Computed values

Ca2Cu3 (P-3m1), (11-20) surface, 8.2 Å film by r2SCAN -> DOS near EF (about ±0.2 eV) 0.541 states/eV per atom